Computed values

Task: estimate the r2SCAN+SOC result for HfNi$_{3}$ (space group No. 166) (remark: The undoped crystal's own electrons and holes change the coefficient by 10 μV/K or more up to 10²¹ per cm³ at 300 K, up to 10²¹ at 600 K and up to 10²¹ at 900 K, and the second set's often at heavier doping and lower temperature too. Those values, of which some even have their sign reversed, hang on the overlap, and on giving electrons and holes the same relaxation time. HSE06 gives these bands no gap).
Answer: undoped Seebeck coefficient at 300 K in the density-of-states scattering model 85 μV K⁻¹, undoped Seebeck coefficient at 600 K in the density-of-states scattering model 92 μV K⁻¹ and undoped Seebeck coefficient at 900 K in the density-of-states scattering model 73 μV K⁻¹